## monoclinic In2Al3GaAs6 (C2, No. 5)
GGA-PBEsol results
heat of formation: -0.32 eV atom⁻¹

## Mg3ICl5 (P31m)
r²SCAN+D3(BJ) results
heat of formation: -2.06 eV atom⁻¹

## wurtzite AlAs (P63mc)
WC results
remark: doubtful: it includes the strain energy of another functional's geometry
heat of formation: -0.47 eV atom⁻¹
experimental value: AlAs (F-43m): formation enthalpy -120 kJ/mol

## Mn12Si3Ge (Pm-3m)
PW91 results
remark: doubtful: it includes the strain energy of another functional's geometry
heat of formation: -0.24 eV atom⁻¹

## tetragonal Ba2Pd4BiAs3 (I4mm, No. 107)
GGA-PBEsol results
heat of formation: -0.67 eV atom⁻¹

## Bi2Te3-type indium(III) telluride, 2D slab, 1 layer
PBE+D4 results
heat of formation: -0.18 eV atom⁻¹

## Fe3CoB2 (Fmm2)
r2SCAN meta-GGA results
remark: doubtful: it includes the strain energy of another functional's geometry
heat of formation: -0.18 eV atom⁻¹

## monoclinic HfZrSe3Te (Pm, No. 6), 2D slab, 1 layer
r²SCAN+rVV10 results
remark: doubtful: it includes the strain energy of another functional's geometry
heat of formation: -1.34 eV atom⁻¹

## CdSiAs2 (R3m)
MACE-MPA-0 (machine-learned potential) results
heat of formation: 0.02 eV atom⁻¹
experimental value: CdSiAs2 (I-42d): formation enthalpy -74.5 kJ/mol

## orthorhombic CdInGaO4 (Imma, No. 74)
SevenNet-0 (machine-learned potential) results
heat of formation: -1.56 eV atom⁻¹

## monoclinic Hf3Zr3N4O6 (Cm, No. 8)
GGA-PBE results
heat of formation: -2.65 eV atom⁻¹

## rhombohedral germanium selenide, 2D slab, 1 layer
vdW-DF-C09 results
remark: doubtful: it includes the strain energy of another functional's geometry
heat of formation: -0.07 eV atom⁻¹